CoNiSi$_{4}$ (I4$_{1}$/amd, tetragonal)
functional: PW91
density of states within about 0.4 eV of the Fermi level: 0.189 states/eV per atom

Ni$_{4}$B$_{3}$ (C2/c, monoclinic), +2% biaxial strain parallel to (100), zero out-of-plane strain
functional: PBE
density of states within about 0.4 eV of the Fermi level: 0.461 states/eV per atom
energy relative to the unstrained cell: 9.160 meV/atom
mean in-plane stress, positive in tension: 8.313 GPa

Ta$_{3}$WSi$_{8}$ (C2, monoclinic)
functional: PBEsol
density of states within about 0.4 eV of the Fermi level: 0.468 states/eV per atom

Co$_{9}$S$_{8}$ (Fm-3m, cubic), biaxial ε$_{∥}$ = -0.75%, (110) plane
functional: LDA
density of states within about 0.4 eV of the Fermi level: 0.403 states/eV per atom

Ta$_{5}$NbN$_{6}$ (P-6, hexagonal), [11-20] axis strained uniaxially by -2.4%
functional: PBEsol
density of states within about 0.4 eV of the Fermi level: 0.108 states/eV per atom
energy relative to the unstrained cell: 9.467 meV/atom
uniaxial stress, positive in tension: -10.91 GPa

Ti$_{2}$W$_{2}$AlC$_{3}$ (P3m1, trigonal)
functional: r²SCAN+rVV10
density of states within about 0.4 eV of the Fermi level: 0.278 states/eV per atom

Hf2ZrNbO8 (Amm2), -0.75% uniaxial strain along [100]
functional: PBEsol
remark: doubtful
density of states within about 0.4 eV of the Fermi level: 0.306 states/eV per atom

Na5LiSe6 (P-62m)
functional: PBEsol
density of states within about 0.4 eV of the Fermi level: 0.286 states/eV per atom

CrOsO$_{6}$ (P4/mbm, tetragonal)
functional: r²SCAN+rVV10
density of states within about 0.4 eV of the Fermi level: 0.418 states/eV per atom

V2STe2 (P3m1), -1.2% biaxial strain in the (0001) plane
functional: PBE
remark: doubtful
density of states within about 0.4 eV of the Fermi level: 0.662 states/eV per atom
largest spin moment on one atom: 0.994 μB
energy relative to the unstrained cell: 4.618 meV/atom

Co$_{3}$Ni$_{2}$Si$_{10}$ (I4/mmm, tetragonal)
functional: LDA (VWN)
density of states within about 0.4 eV of the Fermi level: 0.219 states/eV per atom

Ti3MoS7Se (P3m1), +3.6% uniaxial strain along [11-20], other dimensions held
functional: WC
remark: doubtful
density of states within about 0.4 eV of the Fermi level: 0.337 states/eV per atom

Zr$_{4}$Fe$_{6}$AlSb (P-3m1, trigonal), ferromagnetic
functional: WC
density of states within about 0.4 eV of the Fermi level: 0.697 states/eV per atom
spin polarisation near the Fermi level: -8.55 %
largest spin moment on one atom: 1.604 μB

InAl$_{5}$N$_{3}$As$_{3}$ (P3m1, trigonal)
functional: PBE+D3(BJ)
density of states within about 0.4 eV of the Fermi level: 0.194 states/eV per atom

Fe$_{3}$CoPt$_{3}$Ni$_{5}$ (Pmm2, orthorhombic), biaxial ε$_{∥}$ = +1%, (001) plane
functional: PBE
density of states within about 0.4 eV of the Fermi level: 0.808 states/eV per atom
spin polarisation near the Fermi level: -53.04 %
largest spin moment on one atom: 3.047 μB

Ti$_{3}$CN$_{2}$ (Cmmm, orthorhombic)
functional: rSCAN
density of states within about 0.4 eV of the Fermi level: 0.344 states/eV per atom